Computed values

With DFT-PBEsol, we obtain for antipolar orthorhombic ZrO2 (Pbca) with 3.12% N substitution on the anion sublattice and 1.56% compensating vacancies on the O sublattice (lattice-matched to the (111) plane of the polar phase at -2% biaxial strain, in its own lowest-energy orientation, Zr32O61N2 supercell) (remark: not checked against measurements) an energy relative to the polar o-phase (Pca2_1) film of -10.3 meV per formula unit.

Calculations on an N vacancy near the interface of SiO2 on Si3N4 (model 2) (layer: amorphous Si3N4, distance from interface 2: 2.2 Å, bonded atoms: 3 Si) with TASK (remark: one site in one model; a metastable level in HSE06; the defect moves or rebonds away from this site; the same calculation in HSE06 missed its lab check) yield a (-2/-3) charge transition level above the VBM of amorphous Si3N4 of 3.25 eV.